Computed values

1. reaction Hdmap* → dmap* + H* on Al/Ni-terminated NiAl(110), Hdmap: 1-dimethylamino-2-propanol, dmap: 1-dimethylamino-2-propoxide: RPBE//rev-vdW-DF2 (remark: not checked against measurements) reaction energy with each species adsorbed separately -0.14 eV
2. isolated In atom on free-standing monolayer octahedral (1T) PtSe2 with one Pt site vacant: rev-vdW-DF2 on r²SCAN+rVV10 geometries (remark: not checked against measurements; may not be converged; a trap on the path costs more to leave; from below, a trap on the path costs more to leave; leaving the opening costs more) penetration barrier from above, relative to the landing site 0.72 eV, energy barrier for penetration through the sheet from below, measured from the landing site 1.34 eV
3. Al3Ti (space group I4/mmm), random distribution of aluminum vacancies, D0₂₂ structure, 6.2 defects per 100 lattice sites, i.e. 8% of the Al sublattice: PBEsol electronic density of states at the Fermi energy, N(E_F) 0.62 states/(eV atom)
4. adsorbate-free TiN(100), ordered monolayer of the carboxylic acid C13H10O2 (R-COOH → RCOO* + ½ H2, R = biphenyl-4-yl), 3.2 molecules per square nanometre, with 2 in the computational cell: rev-vdW-DF2 (remark: this kind of calculation missed its lab check) z_max(molecules) − z_max(uncoated surface), excluding H atoms 8.7 Å
5. monoclinic HfO2 (space group P21/c), hydrogen–oxygen complex (H_i–O_i), charge 0, spin 1/2, about C1 symmetry, nucleus: Hf with 7 O at 2.04 to 2.24 Å, 4.32 Å from the atom with the most spin: PBEsol on HSE06 geometries (remark: this charge is never the stable one; the isotropic part lacks core polarization) isotropic hyperfine coupling constant of ¹⁷⁷Hf 8.14 MHz, dipolar ¹⁷⁷Hf hyperfine coupling constant T (A∥ = a_iso + 2T) 1.54 MHz
6. gas-phase dissociative ionization e⁻ + ZnMe(OEt) → ZnMe⁺ + OEt + 2 e⁻: ωB97M-V//ωB97X-D3(BJ) (remark: not checked against measurements; a structure keeps a stray imaginary mode) minimum energy thermochemically required for the reaction at 0 K 10.92 eV
7. clean bixbyite In2O3(111) surface, etch step HF(g) → F (on 2 In) + H (on 1 O) (HF splitting its H-F bond, starting over In and O), simulation box with 1.78 nm² in-plane area: r²SCAN+rVV10 (remark: not checked against measurements; no saddle was found) activation energy E_a referenced to the path's starting point 0.00 eV
8. hydrogen-terminated silicon (110) surface with one H atom on each topmost Si, reaction SiH4 → SiH3* + H* (opening one of the surface's Si-Si bonds), 1.25 nm² of surface per supercell: rev-vdW-DF2//r²SCAN+rVV10 (remark: r2SCAN+rVV10 missed its lab check on barriers) activation barrier from the adsorbed state 2.49 eV, transition-state level, with the zero of energy at the separated reactants 2.34 eV
9. uncovered (110) face of tungsten, O atom (bonded to C, and to W of the surface) of intact adsorbed CO2, 0.88 nm⁻² coverage: PBEsol ΔSCF on r²SCAN+rVV10 geometries (remark: its lab check passed, but had no case like this; at best metastable, as a reacted form is lower) BE(O 1s) relative to the Fermi edge with single-line experimental calibration 530.88 eV
10. one In atom on free-standing pristine monolayer 1T-HfSe2: RPBE on r²SCAN+rVV10 geometries (remark: not checked against measurements; may not be converged) trans-sheet penetration energy barrier measured from the as-landed position 4.63 eV
11. the fcc Ir(111) / about 10 Å of melt-quenched Ta3SiN2 / fcc Ir(111) junction, the lowest in energy of 3 small samples, listed from the bottom up, close-packed rows parallel, the two leads aligned: r²SCAN + Landauer transport (remark: this method missed its lab check on sharp joins of pure metals; a learned potential made the glass) resistance–area product (RA) 4.54 fΩ m², ⟨R⟩, average electron reflection probability 89.6 %, Landauer conductance divided by cross-sectional area 0.1973 ×10¹⁵ S/m²
12. reaction Co(acac)3* → Co(acac)2* + acac* on Al/Co-terminated CoAl(110), acac: acetylacetonate: RPBE//rev-vdW-DF2 (remark: DFT didn't follow the whole path) apparent activation energy relative to the gas-phase reactant 1.47 eV
13. (2×2)-O/Ru(0001) (0.25 ML, hcp hollow), C atom (in C6H18N3Si; bonded to 3 H and N; one of 6 alike) of reacted SiH(NMe2)3 (split into C6H18N3Si (on O) and H (on Ru)), 0.99 nm⁻² coverage: r²SCAN ΔSCF on r²SCAN+rVV10 geometries (remark: not checked against measurements; other products may be lower) initial-state part of the C 1s shift (relative to C bonded to 3 H and N in gaseous SiH(NMe2)3, after adding the adsorbate-free surface's work function) 1.70 eV
14. added Ge atom in a-SiN:H (H content 20 at.%), defect charge 0, energetically preferred site of each cell, arithmetic mean over cells: r2SCAN (remark: the glass is a bond-switching model; the guest binds to a flaw of the glass in some cells) Bader partial charge of germanium 0.84 e, total spin moment M_tot 0 μ_B
15. gas-phase reaction LaCp2(NHMe) → LaCp2 + NHMe: a collision-limit estimate on CCSD(T)//PBE0-D3(BJ) (remark: not checked against measurements; a large T1 diagnostic) upper limit of log10 k∞ (k∞ in s⁻¹) at 200 °C -22.8, upper limit of log10 k∞ (k∞ in s⁻¹) at 300 °C -15.7, upper limit of log10 k∞ (k∞ in s⁻¹) at 400 °C -10.7
16. polar orthorhombic (Pca21) Hf0.5Zr0.5O2 with Lu on 12.5% of the cation sites and Nb on 12.5% of the cation sites, stress-free, one quasi-random Hf12Zr12Lu4Nb4O64 cell: r²SCAN+rVV10 Bader charge of Lu (average) 2.22 e, Bader charge of Hf (average) 2.73 e, Bader charge of Zr (average) 2.69 e, Bader charge of Nb (average) 2.88 e, Bader charge of O (average) -1.33 e
17. the reaction MoO2Cl2* → MoO2Cl* + Cl* on Si-terminated Mo3Si(110): rev-vdW-DF2 (remark: this method puts whole depositions too far uphill) reaction energy with each species adsorbed separately -0.13 eV
18. Ir(111), with a quarter layer of O in fcc hollows (2×2), F atom (bonded to Ir of the surface) of reacted hexafluorobutadiene (split into F (on Ir) and C4F5 (on Ir and O)), coverage 0.98 per nm²: r²SCAN ΔSCF on r²SCAN+rVV10 geometries (remark: its lab check passed, but had no case like this; other products may be lower) BE(F 1s) relative to the Fermi edge with single-line experimental calibration 682.05 eV
19. wurtzite GaN, potassium dopant on a gallium site (KGa), total magnetic moment 2 μB for q = 0 and 1 μB for q = -1: HISS + one-dimensional multiphonon theory with HSE06 coupling (remark: the spin is unsure; from an extrapolated curve; other routes probably dominate; such values missed their lab check badly, and real capture can be far faster) direct multiphonon hole capture cross-section at 300 K, charge state -1 8.6e-17 cm²
20. a-InGaZnO4 at a low density of 5.53 g/cm³, Ga atom (neighbours O at 1.85, 1.87, 1.87 and 1.88 Å; nearest metal In at 2.93 Å; 3.9 Å from the defect) at an O vacancy holding two H (charge +1; as two H on metals; the missing O was bonded to 1 Ga and 2 Zn; nearest metals Zn at 1.8 Å, Ga at 2.2 Å, Zn at 2.5 Å, Zn at 3.3 Å and Ga at 3.7 Å): r2SCAN (remark: a learned potential made the glass; the structure isn't a minimum in HSE06; this form is never the stable one in HSE06) N_s↑ − N_s↓ in the atom's PAW sphere -0.001 electrons, p component of the local spin magnetization in the PAW sphere -0.002 electrons, spin-up minus spin-down d occupation in the atom's PAW sphere 0.002 electrons
21. sapphire (Al2O3), carbon–hydrogen complex (C_Al–H_i), charge +2, C1 symmetry, atom: the defect's C, with 3 O as neighbours: r2SCAN (remark: may depend on the cell's size and k-points) Einstein frequency along the stiffest axis (all other atoms fixed) 1290 cm^-1, Einstein wavenumber along the intermediate principal axis (all other atoms fixed) 1287 cm^-1, ν̃_E (softest axis, all other atoms fixed) 728 cm^-1
22. Si3H8 adsorbed on Si-terminated IrSi(011) (axes b < a < c): detailed balance with unit sticking on r²SCAN+rVV10//rev-vdW-DF2 (remark: the same calculation in rev-vdW-DF2 missed its lab check on binding energies; some starts fell apart, so it may be short-lived) log10 of the desorption rate constant in s⁻¹ at 200 °C 9.7, log10 of the desorption rate constant in s⁻¹ at 300 °C 10.9, log10 of the desorption rate constant in s⁻¹ at 400 °C 11.7
23. uncovered (111) face of aluminum, Cl atom (bonded to Zr, and to Al of the surface; one of 2 alike) of intact adsorbed ZrCl4, 0.91 nm⁻² coverage: r²SCAN ΔSCF on r²SCAN+rVV10 geometries (remark: not checked against measurements) ΔBE(Cl 2p3/2) vs. Cl bonded to Zr in ZrCl4(g) (adsorbate-free surface work function Φ added) -3.03 eV, initial-state Cl 2p3/2 chemical shift referenced to Zr-bonded Cl in the free ZrCl4 molecule, after adding the surface's pre-adsorption work function -0.63 eV, final-state term of ΔBE(Cl 2p3/2) vs. Cl bonded to Zr in gas-phase ZrCl4, after adding the work function Φ of the adsorbate-free surface -2.40 eV
24. alpha-quartz SiO2 (space group P3221), Ge on Si's site next to N on O's site, charge +1, C1 symmetry, atom: the defect's N, with 1 Si and 1 Ge as neighbours: RPBE at r²SCAN's lattice Einstein frequency along the stiffest axis (all other atoms fixed) 786 cm^-1
25. polar orthorhombic (Pca21) ZrO2 with Ge on 12.5% of the cation sites, with the dopants filling adjacent cation planes in turn, normal to the polar phase's a axis, stress-free, Zr28Ge4O64 cell, uniform polarization reversal with the polar and spacer layers swapping roles: r²SCAN+rVV10 mean anion shift relative to the cation sublattice 0.408 Å, anion effective charge Z_eff averaged over its displacement -1.91 e
26. dissociative attachment (e + RuS → Ru + S⁻, gas phase): r²SCAN-D4//ωB97X-D3(BJ) (remark: not checked against measurements; an atom's spin-orbit lowering may be too small) minimum energy thermochemically required for the reaction at 0 K 2.24 eV
27. the aqueous equilibrium [VCl5(H2O)] + Cl⁻ ⇌ [VCl6]⁻ + H2O: ωB97M-V/SMD//B3LYP-D4 with no outer waters (remark: this method missed its lab check; the method's mean absolute error on like measurements is 8.1 log units) decadic logarithm of the complexation constant at 25 °C 7.3, standard free energy of reaction (ΔG°_r, 25 °C) -41.6 kJ mol⁻¹
28. Al substituting for Ti at the coincidence interface of C54 TiSi2(001) with Ta-terminated WC-type TaN(0001), 1 solute per 1.38 nm², 7:19 surface-cell coincidence, twist 4.2°, TaN strain -1.2% and -1.8%, axes set so that a < b < c: PBEsol (remark: the same calculation in r2SCAN missed its lab check; an idealized interface, with no sites tried inside the TaN; the conductor would break within itself first) Rice-Wang ΔW_sep per solute, solute retained on the cleaved TiSi2 surface (< 0 embrittling) -0.29 eV
29. Ge–H bond oxidation in GeH(GeH3)2-H (germanium cluster model) by aqueous H2O2, +4 explicit H2O, 1 M etchant, 1-step oxidation: LC-ωPBE-D3(BJ)/SMD//B3LYP-D4 (remark: this method missed its lab check; B3LYP-D4 and ωB97M-V disagree, so the saddle may be misplaced; ωB97M-V's barriers for Ge and SiGe are far above those from measured etch rates) Gibbs free energy barrier at 25 °C (largest rise from the reactants or any preceding minimum) 179.3 kJ mol⁻¹, log10 of the reaction rate per bond in 1/s from the Eyring equation at 25 °C with 1 M etchant -18.6
30. Co adatom on free-standing 1H-WSe2 monolayer with a WSe_6 vacancy, one W removed with all six nearest Se, adsorption geometry, 74-atom sheet under periodic boundary conditions: HSE06+rVV10 on r²SCAN+rVV10 geometries E_HOMO − E_vac (atom side) -5.46 eV, ε_LUMO relative to E_vac on the atom's side -5.04 eV
31. gas-phase reaction Ru(C6H6)(cod) → Ru(cod) + C6H6, cod: 1,5-cyclooctadiene: a collision-limit estimate on ωB97M(2)//PBE0-D3(BJ) (remark: not checked against measurements; far from the other functionals) upper limit of log10 k∞ (k∞ in s⁻¹) at 200 °C -13.8, upper limit of log10 k∞ (k∞ in s⁻¹) at 300 °C -8.1, upper limit of log10 k∞ (k∞ in s⁻¹) at 400 °C -4.0
32. the aqueous cleavage of the Ge-Ge bond of Ge(GeH3)(OH)2-GeH3 (a cluster model of germanium) by HF with H3O⁺, 3 further explicit waters, etchant at 1 mol/L, its parts already together, associative path: ωB97M-V/SMD//B3LYP-D4 (remark: this method missed its lab check; in ωB97M-V/SMD it lies below a neighboring minimum, so is no barrier from that side) Gibbs energy ΔG of transition state 3 (involving 2 hydrogen transfers) at 25 °C referenced to the reactants at infinite separation 128.9 kJ mol⁻¹